Computed values

HSE gives polar orthorhombic (Pca21) Hf0.5Zr0.5O2 with Si on 3.12% of the cation sites and Ce on 3.12% of the cation sites (stress-free, one quasi-random Hf15Zr15SiCeO64 cell, single domain, axis 1 the long one and 3 along the polarization as counted from fluorite) (remark: not checked against measurements) an elastic constant C11 of 353 GPa, an elastic constant C22 of 394 GPa, an elastic constant C33 of 382 GPa, an elastic constant C23 of 133 GPa, an elastic constant C13 of 104 GPa and an elastic constant C12 of 137 GPa.